Computed values

| Crystal | Case | Theory | Remark | Result |
|---|---|---|---|---|
| Ni_Ru substitution at the metastable configuration of the coincidence-site-lattice interface between RuAl(110) and O-terminated α-quartz SiO2(0001) | solute coverage 1 atom per 1.26 nm², 10:6 coincidence cell, 0° rotation, SiO2 strained 1.1% and -1% | RPBE | not checked against measurements; an idealized interface, with no sites tried inside the SiO2; the partner has distorted; the clean interface may be only metastable; the host has moments that may be an artifact; the interface was relaxed in a higher electronic state; the solute relaxes over 1 Å off that site | E_seg,min (from a substitutional site in bulk RuAl, negative if bound) -0.48 eV |
| W substituting for Al at the Σ7 (321)[-111] symmetric tilt grain boundary in CsCl-type RuAl | Al substitutional site, 2.3 Å off the boundary plane, 1 solute/1.00 nm² | r²SCAN | not checked against measurements | ΔE_seg from a substitutional site in bulk RuAl (negative = attractive) 0.38 eV |